[DFT-PBEsol] ScRuIn (110) [I4mm], 11.8 Å thick film: surface energy = 1.60 J/m^2
[PBEsol+DMFT] Ir5Rh4 (100) [I4/mmm], 4.0 Å thick film: calculated Eg = 0.00 eV
[SOGGA] In5AlAs2Sb4 [P1], neutral antisite As on the Sb sublattice (site 4 of 4), 36-site supercell, all Δμ = 0 relative to the elemental phases (remark: doubtful: it includes the strain energy of another functional's geometry): E_f = -0.18 eV
[DFT-PBEsol] Cd2In2O5 [R3m], (11-20) surface, 7.1 Å film: ionization potential (IP) = 5.83 eV
[HISS] Hf2Zr2WC5 [R3m], Nb substitutional on Hf (site 2 of 2), substituted fraction x = 1/6 (remark: doubtful: the cells may differ in a second way, such as a distortion that only some of them made, so their differences needn't come from the stated change): electronic density of states near the Fermi level (within about 0.4 eV) = 0.108 states/eV per atom
[r²SCAN-L] Y4PtAl3 [Pmm2], neutral Y vacancy (next to 6 Al and 1 Pt), 32-atom cell: electronic density of states near the Fermi level (within about 0.4 eV) = 0.823 states/eV per atom
[HLE17] VIrAl2 (110) [Fm-3m], 6.4 Å thick film (remark: doubtful): work function φ = 5.07 eV
[AM05] Ca3Pd2Sn3 (010) [C2/m], 9.2 Å thick film (remark: doubtful: it includes the strain energy of another functional's geometry): surface energy = 1.04 J/m^2
[HSE03] ZrTi4Ir (100) [C2/m], 16.1 Å thick film (remark: doubtful: it includes the strain energy of another functional's geometry): surface energy = 2.40 J/m^2
[MS-PBEl] V2Mn3Ru3 [R3m], neutral Ru vacancy defect (site 2 of 3), 32 atoms per supercell (remark: doubtful): electronic density of states near the Fermi level (within about 0.4 eV) = 0.976 states/eV per atom, degree of spin polarisation around EF = 6.61 %, total spin magnetic moment of the cell = 38.31 μ_B, largest local magnetic moment (spin contribution) = 3.661 μ_B
[DFT-PBEsol] LaCrF6 [Fm-3m]: E_form = -3.34 eV/atom
[DFT-PBEsol] α-PbO2-type germanium(IV) oxide, Li substitutional on Ge, substituted fraction x = 1/8: total spin magnetic moment of the cell = 3 μ_B, largest local magnetic moment (spin contribution) = 0.318 μ_B
[r²SCAN+D3(BJ)] Zr2PtS6 [P-3m1], Ga substitutional on Pt, substituted fraction x = 1/4: unit-cell edge length a = 3.623 Å, length of lattice vector c = 16.72 Å, average distance from the impurity site to the 6 nearest atoms = 2.477 Å, relative change in mean atomic volume = -0.700 %
[AM05] CsKPdH4 [I-4m2], neutral H self-interstitial, 56-site supercell, all Δμ = 0 relative to the elemental phases (remark: doubtful: it includes the strain energy of another functional's geometry): E_f = 0.79 eV
[DFT-PBEsol] cubic Laves phase TiCo2, Ge substitutional on Ti, substituted fraction x = 1/8: substitutional energy = 0.86 eV
[DFT-HSE06] AgGeTaO5 [C2/c], Pt substitutional on Ag, substituted fraction x = 1/4 (remark: doubtful: it includes the strain energy of another functional's geometry): substitutional energy = 2.81 eV